First-principles data

Al8P3As5 [Pm, monoclinic], -1.2% [001] uniaxial strain; PET-OMat-S (machine-learned potential); strain energy: 1.286 meV per atom; tension-positive uniaxial stress: -1.526 GPa
AuCuAl4 [I422, tetragonal], uniaxial [001] strain of +2%, laterally clamped; EAM (force field); strain energy: 2.053 meV per atom; tension-positive uniaxial stress: 1.896 GPa
ScAl3C3 [P6_3/mmc, hexagonal], +2.25% isotropic strain within the (0001) plane; DFT-r2SCAN; strain energy: 16.15 meV per atom; average in-plane stress (tensile positive): 9.604 GPa
PbSnTe2 [Pmma], +0.5% biaxial strain in the (001) plane; PET-OMat-S (machine-learned potential); strain energy: 0.270 meV per atom; average in-plane stress (tensile positive): 0.254 GPa